First-principles data

Calculations on Ti on Ga's site with added H near the interface of amorphous Al2O3 on amorphous InGa3Zn2O8 (2.2 Å into the amorphous InGa3Zn2O8 from interface 1) with r2SCAN meta-GGA (remark: one site in one model; not checked against measurements) yield a binding energy (positive if bound) relative to interstitial H 5.5 Å into the amorphous InGa3Zn2O8 (Fermi level at the VBM of amorphous InGa3Zn2O8) of -0.32 eV, a binding energy (positive if bound) relative to interstitial H 5.5 Å into the amorphous InGa3Zn2O8 (Fermi level at mid-gap of amorphous InGa3Zn2O8) of -0.32 eV and a binding energy (positive if bound) relative to interstitial H 5.5 Å into the amorphous InGa3Zn2O8 (Fermi level at the CBM of amorphous InGa3Zn2O8) of -0.32 eV.